DFT results

Within r²SCAN, Mn_Zn at the ISF on the (111) plane in cubic zinc telluride (ZnTe) (F4̄3m) (charge state 0) is found to have a magnetic moment of Mn at the site nearest the fault plane of 4.52 Bohr magnetons and a m_Mn away from the fault (bulk-like site) of 4.51 Bohr magnetons.
Within PBEsol (partly with r2SCAN force constants) + T-matrix and Boltzmann transport, substitutional N in silicon (Si) (1×10²⁰ cm⁻³ defects in the -1 charge state, N displaced from the lattice site on relaxation, without phonon–carrier scattering) (remark: the same calculation in r2SCAN missed its lab check on dopants that give free carriers; from a small supercell, whose images affect the defect strongly; sensitive to a small gap between the defect's levels) is found to have a decrease in the lattice contribution to the thermal conductivity at 300 K of 60 % and an extra thermal resistivity at T = 300 K of 12 m K/kW.
Within HSE06-D3(BJ)//r2SCAN+rVV10, the reaction BuCCH → C6H9* + H* (by C-H scission, opening one of the surface's Si-N bonds; BuCCH = 1-hexyne) on a-Si₃N₄ with 4.3 NH₂/nm² and 4.3 NH/nm² (1.16 nm² supercell) (remark: r2SCAN+rVV10 missed its lab check on barriers; its edge-sharing tetrahedra may be unusually reactive; one patch of a glass that a learned potential made; the slab has a lower form) is found to have a transition-state energy relative to the adsorbed state of 1.54 eV and a transition-state energy relative to the separated reactants of 0.67 eV.
Within HSE06, substitutional hydrogen on an oxygen site, H_O, in amorphous indium gallium zinc oxide (In:Ga:Zn = 4:1:1) (remark: a learned potential made the glass; not checked against measurements; in r2SCAN it would probably ionise first at some sites) is found to have a SD over sites of the lowest one-hop barrier from H on a metal to a hydroxyl, charge state +1 of 0.27 eV and a site-to-site standard deviation of the lowest H hopping barrier, metal-to-metal hops, q = +1 of 0.72 eV.
Within optB88-vdW//rev-vdW-DF2, CH₃NH on Si-terminated Mo₅Si₃(110) (remark: the same calculation in rev-vdW-DF2 missed its lab check) is found to have a formation energy referenced to gas-phase CH₄, NH₃ and H₂ of -0.47 eV.
Within LDA on rescaled PBEsol geometries, the [11̄1] step on the (110) surface of cubic tungsten (W) (Im3̄m) (unreconstructed, monatomic step, from vicinal (3 2 1̄), terrace width 6.4 Å) (remark: the same calculation in r2SCAN+rVV10 missed its lab check) is found to have a step energy per repeat unit along the edge of 561 meV and a step energy per unit length of 206.1 meV/Å.
the gas-phase dissociative ionization e⁻ + SiH2Et → SiHEt⁺ + H + 2 e⁻ was studied in PBE0-D3(BJ)//ωB97X-D3(BJ) (remark: not checked against measurements), where its minimum energy thermochemically required for the reaction at 0 K equals 10.81 eV.
Within a collision-limit estimate on r2SCAN-D4//PBE0-D3(BJ), the gas-phase reaction [Cu(NEt2)]2 → 2 Cu(NEt2) (remark: not checked against measurements) is found to have an upper limit of log10 k∞ (k∞ in s⁻¹) at 200 °C of -7.5, an upper limit of log10 k∞ (k∞ in s⁻¹) at 300 °C of -2.8 and an upper limit of log10 k∞ (k∞ in s⁻¹) at 400 °C of 0.5.
Within r2SCAN+rVV10//rev-vdW-DF2, the elementary step CCCHCHCC* → CCCHCCC* + H* at the Al/Ir-terminated (110) surface of IrAl (remark: not checked against measurements) is found to have a ΔEr (each adsorbed species calculated separately) of 1.01 eV.
Within ωB97X-D3(BJ), the association complex formed by TaBr₅ and AlI₃ in the gas phase before they exchange ligands to yield TaBr₄I and AlBrI₂ (multiplicity = 1) is found to have a Ta–Br distance (bond broken in the reaction) of 2.61 angstrom, a MBO of the Ta–Br bond that breaks in the reaction of 0.70, an Al–I distance (bond broken in the reaction) of 2.47 angstrom, a MBO of the Al–I bond that breaks in the reaction of 1.12, a r_Ta–I (bond formed during the reaction) of 4.41 angstrom and a Mayer bond order for the tantalum–iodine bond established in the course of the reaction of 0.05.
ZrCp(NMe2)3 adsorbed on bare CoSi2(111), ending in a Si-Co-Si trilayer (non-dissociative adsorption, θ = 0.91 nm⁻²) was studied in vdW-DF2 (remark: not checked against measurements), where its electronic adsorption energy ΔE_ads, exothermic negative equals -0.42 eV.
Pivalic acid adsorbed on amorphous Al₂O₃ film surface with an areal OH density of 7.2/nm² (1.11 nm² supercell) was studied in optB88-vdW//r2SCAN+rVV10 (remark: not checked against measurements; includes a surface proton's move; one patch of a glass that a learned potential made; the slab has a lower form), where its molecular ΔE_ads (negative for binding) equals -1.57 eV.
Within LAK on r2SCAN geometries, an O atom (bonded to 4 In; 3.16 Å from the defect) at interstitial H (charge +1; as a hydroxyl; nearest metals In at 2.5 Å, In at 2.6 Å, In at 2.7 Å, In at 2.7 Å and In at 2.7 Å) in amorphous form of In₂O₃ (remark: such values missed their lab check; a learned potential made the glass; the sign means little, as η is near 1) is found to have a ¹⁷O quadrupolar coupling constant C_Q of 2.24 MHz.
A P dopant on a Be site in wurtzite beryllia (P6₃mc) (charge +3, defect conc. 1E20 cm-3, w/o free-carrier scattering) was studied in HSE06 (partly with r2SCAN force constants) + T-matrix and Boltzmann transport (remark: the same calculation in r2SCAN missed its lab check on dopants that give free carriers; the defect's scattering is probably a little low; from a small supercell, whose images affect the defect strongly; the force constants are rough), where its average rate of phonon scattering by defects at 3 THz equals 1.1 ns⁻¹, its average rate of phonon scattering by defects at 4 THz equals 4.5 ns⁻¹, its average rate of phonon scattering by defects at 6 THz equals 53 ns⁻¹, its average rate of phonon scattering by defects at 8 THz equals 260 ns⁻¹, its average rate of phonon scattering by defects at 12 THz equals 190 ns⁻¹ and its average rate of phonon scattering by defects at 16 THz equals 190 ns⁻¹.
Within RPBE//rev-vdW-DF2, CH₃CCHC(CH₃)O adsorbate on the aluminum-terminated (001) face of θ-CuAl₂ (remark: the same calculation in rev-vdW-DF2 missed its lab check) is found to have a formation energy referenced to gas-phase CH₄, H₂O and H₂ of 5.09 eV.
gaseous AcOnBu (name: butyl acetate) was studied in ωB97M-V//ωB97X-D3(BJ) (remark: not checked against measurements), where its adiabatic ionization energy (rearranged cation) equals 8.89 eV.
a 5-layer stack of WSe2 in AbA BcB AbA CaC AbA stacking (sites lettered from the bottom, anions in capitals) was studied in optB86b-vdW (remark: not checked against measurements), where its average electrostatic potential at the atoms of layer 2 relative to those of layer 1 (layers numbered from the bottom) equals -39.3 mV, its average electrostatic potential at the atoms of layer 3 relative to those of layer 2 (layers numbered from the bottom) equals 49.1 mV, its average electrostatic potential at the atoms of layer 4 relative to those of layer 3 (layers numbered from the bottom) equals 49.4 mV and its average electrostatic potential at the atoms of layer 5 relative to those of layer 4 (layers numbered from the bottom) equals -57.2 mV.
Within ωB97M-V/SMD//B3LYP-D4, the aqueous cleavage of the Al-O bond of [Al(OH)3-OSi(OH)3]⁻ (a cluster model of a silicate of Al) by HF with H3O⁺ (route starting with metal binding of the new group, in 1 M pre-associated etchant with 3 extra explicit solvent waters) (remark: this method missed its lab check; the change with temperature is unreliable; the metal has fewer neighbors than in many solids, so may react far more easily than its film; the metal may hold too few waters; ωB97M-V's barriers on metals are below measured ones; forms with a further bridge, which can be much lower, were left out) is found to have a Gibbs energy of activation at 80 °C taken as the largest increase from the reactants or any preceding minimum of 42.2 kJ mol⁻¹ and a log10 of the reaction rate per bond in 1/s from the Eyring equation at 80 °C with the preassociated etchant complex at 1 M of 6.6.
Within r2SCAN+rVV10, a single Rh adatom on α-cristobalite SiO2(101) with 4.9 F per nm² (unreacted with the surface) (remark: this method missed its lab check; an atom lies within the surface) is found to have an atomic binding energy to the surface, referenced to the atom in vacuum (positive if bound) of 0.87 eV.
Within r2SCAN+rVV10 on rescaled r2SCAN geometries, H trapped at a vacancy of Ti in TiAl (P4/mmm) (remark: not checked against measurements; run without spin, though r2SCAN would give the crystal moments) is found to have a log10 of the vacancy-to-host-atom ratio at which half of the hydrogen is trapped at 100 °C of -3.9, a log10 of the vacancy-to-host-atom ratio at which half of the hydrogen is trapped at 400 °C of -2.6 and a log10 of the vacancy-to-host-atom ratio at which half of the hydrogen is trapped at 800 °C of -2.0.
Within rev-vdW-DF2, monoclinic molybdenum(VI) dichloride dioxide (MoO₂Cl₂) (Cc) (remark: not checked against measurements; has imaginary modes) is found to have a formation energy from the elements (from solid Mo and O₂ gas and Cl₂ gas) of -1.6 eV/atom.
Within RPBE//r2SCAN+rVV10, the reaction Hf* + F* + Hhfac(g) → Hf(hfac)* + HF(g) at a top Hf atom (originally bonded to 6 F) on HfF₄(100) surface (1.52 nm² surface cell) (remark: not checked against measurements) is found to have a reaction energy of ligand uptake of 0.56 eV.
The reaction La(Me2amd)* + F* + H(Me2amd)(g) → La(Me2amd)2* + HF(g) (Me2amd = N,N'-dimethylacetamidinate) at a top La atom (originally bonded to 9 F) on LaF₃(0001) surface (1.33 nm² surface cell) was studied in RPBE//r2SCAN+rVV10 (remark: not checked against measurements; a state may be metastable), where its reaction energy of ligand uptake equals 1.79 eV.
A La dopant on an Al site in YAG (yttrium aluminum garnet) (Wyckoff 16a site, 6-fold coordinated by O, mean neighbour distance 1.92 Å) was studied in DD-RSH-CAM (remark: the carriers may be the host's own), where its emission linewidth at 300 K for electron capture by the +1 charge state equals 0.87 eV.
Within HSE06 (relaxed in HSE06), O interstitial in amorphous In-Ga-O (In:Ga = 2:1) (site with a peroxide configuration at q = 0, O–Ga = 2.07 Å and O–In = 2.31, 2.55 Å on one O, O–In = 2.14, 2.19 Å on the other) (remark: a learned potential made the glass; not checked against measurements, and a related check on crystals missed; the RPA puts such levels lower in energy; one site in one model) is found to have a (0/2−) transition level below the conduction band of 0.69 eV.
Within HSE06 ΔSCF on r2SCAN geometries, an oxygen–silicon divacancy (V_O–V_Si) in zircon (ZrSiO₄) (charge -2, atom: O with 2 Zr at 1.92 to 2.02 Å, 1.7 Å from the defect) (remark: such values missed their lab check) is found to have a binding-energy shift of the O 1s photoemission peak from its position in the defect-free material of -2.89 eV.
the gas-phase DEA reaction RuO₂H + e⁻ → RuO₂ + H⁻ was studied in CCSD(T)//ωB97X-D3(BJ) (remark: not checked against measurements; some of this molecule's thresholds have a large triples correction), where its minimum energy thermochemically required for the reaction at 0 K equals 1.94 eV.
oxygen vacancy (V_O) in a-Ga₂O₃ (sample #3 (180 atoms), Fermi level at the CBM, relative to ½O₂) was studied in HISS (remark: a learned potential made the glass; not checked against measurements), where its E_form (q = +2, most stable site) equals 4.41 eV and its E_form (q = 0, most stable site) equals 3.33 eV.
An O atom (bonded to 4 In at 2.12 to 2.49 Å) in low-density non-crystalline InGaZnO₄ (mass density 5.24 g/cm³) (defect-free, melt-quenched sample 4) was studied in r2SCAN with semicore states (remark: such values missed their lab check; a learned potential made the glass), where its ¹⁷O quadrupolar coupling constant C_Q equals 3.15 MHz.
Br/Mo(321) adlayer system with atomic Br (surface cell area 1.11 nm²) was studied in RPBE//rev-vdW-DF2, where its mean energy of formation per adsorbate from Br₂(g) at 0.9 per nm² equals -2.68 eV, its mean energy of formation per adsorbate from Br₂(g) at 2.7 per nm² equals -2.72 eV, its mean energy of formation per adsorbate from Br₂(g) at 4.5 per nm² equals -2.45 eV, its mean energy of formation per adsorbate from Br₂(g) at 5.4 per nm² equals -2.38 eV, its mean energy of formation per adsorbate from Br₂(g) at 6.3 per nm² equals -2.27 eV and its mean energy of formation per adsorbate from Br₂(g) at 7.2 per nm² equals -2.15 eV.
hydrogen adatom on the bare monoclinic HfO₂ (1̄11) facet (at an adsorbate coverage of 0.76 per square nanometre) was studied in rev-vdW-DF2//r2SCAN+rVV10 (remark: not checked against measurements), where its electronic adsorption energy ΔE_ads, exothermic negative equals -1.32 eV and its binding energy relative to ½ H₂ (negative = more stable than ½ H₂) equals 1.11 eV.
adsorption structure of HF on bare, non-hydroxylated m-ZrO₂(1̄11) (non-dissociative adsorption, θ = 0.75 nm⁻²) was studied in r2SCAN+rVV10 (remark: at best metastable, as a reacted form is lower in r2SCAN+rVV10), where its net atoms-in-molecules (Bader) charge on the adsorbate equals -0.05 e and its change in vacuum level on adsorption equals 0.25 eV.